Calculated properties

According to transition-state theory on optB88-vdW//r2SCAN+rVV10, PH3 adsorbed on amorphous Si3N4 surface with 4.3 NH2 nm⁻² and 4.3 NH nm⁻² (at a gas pressure of 10 Pa, in a 1.16 nm² simulation cell) (remark: not checked against measurements; one patch of a glass that a learned potential made; the slab has a lower form) has a log10(equilibrium coverage) of the molecularly adsorbed species at 250 °C, as a fraction of sites and with reactions neglected of -7.6.
At the r2SCAN+rVV10 level, N-adsorbed Mo(110) (θ = 4.8 N/nm², initially adsorbate-free surface) (0.84 nm^2 surface supercell) shows a mean Bader charge of added N bonded to 3 Mo of -1.28 e and a mean bonded N-Mo interatomic distance, added N attached to 3 Mo of 1.958 Å.
According to PBEsol on r2SCAN geometries, nickel on an aluminum site at an antiphase domain boundary lying on (110) in NiAl (nickel monoaluminide) [No. 221] (fault vector 1/2[1-11], slid laterally off the ideal configuration) (remark: not checked against measurements; the reference site may not be converged) has an E_seg at the site nearest the fault plane, negative for binding of -0.191 eV.
At the CCSD(T)//ωB97X-D3(BJ) level, the gas-phase dissociative electron attachment e⁻ + BH2Ph → BH2⁻ + Ph (remark: not checked against measurements; a ground state's spin is unsure) shows a minimum energy thermochemically required for the reaction at 0 K of 4.87 eV.
At the detailed balance with unit sticking on optB88-vdW//rev-vdW-DF2 level, AlF on Al/Ir-terminated IrAl(110) (remark: the same calculation in rev-vdW-DF2 missed its lab check on binding energies) shows a lg(k_des/s⁻¹) at T = 200 °C of -16.2, a lg(k_des/s⁻¹) at T = 300 °C of -10.6 and a lg(k_des/s⁻¹) at T = 400 °C of -6.8.
According to r²SCAN, an O vacancy near an interface of the Hf0.5Zr0.5O2/SiO2/Si(001) stack (1.8 Å into the amorphous Hf0.5Zr0.5O2 from interface 3, the second interface of SiO2 with Hf0.5Zr0.5O2, at a site bonded to 1 Hf + 1 Si) (remark: one site in one model; one charge is only metastable; not converged with the cell's size; the same calculation in HSE06 missed its lab check) has an energy of the +1/0 charge transition level above the valence-band maximum of silicon of -2.01 eV.
At the rev-vdW-DF2 on r2SCAN+rVV10 geometries level, the reaction Si-O + NH3 → Si-NH2 + H-O of one molecule with one Si-O bond in OSG (SiCOH) with one methyl group per Si atom (modeled as Si22C22O33H66) (scission of a representative 1.63 Å bond, with 3 O and 1 C around the attacked silicon and 2 Si subtending 148° at the leaving oxygen) (remark: barely checked against measurements; the glass is a bond-switching model; probably about 0.2 eV too low, to judge by coupled cluster on molecules) shows a reaction barrier measured from the free molecule and the empty glass of 1.50 eV and a transition-state energy above the molecule's lowest state beside the bond of 1.47 eV.
According to r2SCAN+rVV10, the P21/c monoclinic phase of Hf0.5Zr0.5O2 with Sc dopants on 3.12% of cation sites and Ta co-dopants on 3.12% (zero stress, one Hf15Zr15ScTaO64 special quasirandom structure (SQS)) (remark: not checked against measurements) has a bulk modulus K (VRH) of 180 GPa and a VRH shear modulus of 98 GPa.
At the optB88-vdW//r2SCAN+rVV10 level, the reaction [C2H3O2]* + HfI4 → I* + [C2H3O2]HfI3* at a full inhibitor layer of acetic acid (bound by AcOH → C2H3O2* + ½ H2; 7.6 per nm²), less one molecule per cell, on bare ruthenium(0001) (simulation cell cross-section 1.57 nm²) (remark: not checked against measurements; a higher saddle may lie on the way; the top may be a constrained point on the way into the layer) shows an apparent activation energy relative to the separated reactants of 0.02 eV.
According to PBE0-D3(BJ)//ωB97X-D3(BJ), the product complex of the gas-phase silylation Ru(C2H5)Cp(CO)2 + SiH4 → Ru(C2H5)(SiH3)(CO)2 + CpH (spin singlet) (remark: not checked against measurements) has a relative enthalpy at 298 K (vs. separated reactants) of 41.9 kJ/mol.
At the ωB97X-D3(BJ) level, gaseous SiMe3(OMe)⁺ (doublet, cation of: methoxytrimethylsilane) shows a q_Hirshfeld(Si) of 0.55 e, a Hirshfeld charge q of the least positively charged methyl ligand of 0.07 e, a most positive net charge on a single CH3 ligand from Hirshfeld population analysis of 0.30 e, a Hirshfeld charge on the methoxy ligand of 0.03 e, a net Hirshfeld spin population at the Si site of 0.13 and a lowest net spin Nα − Nβ on one Me ligand (Hirshfeld partitioning) of 0.05.
At the PBE0-D3(BJ)//ωB97X-D3(BJ) level, the gas-phase electron-impact dissociative ionization CF2ICF2I + e⁻ → F⁺ + CF2ICFI + 2e⁻ (parent molecule: tetrafluoro-1,2-diiodoethane) shows a minimum energy thermochemically required for the reaction at 0 K of 22.05 eV.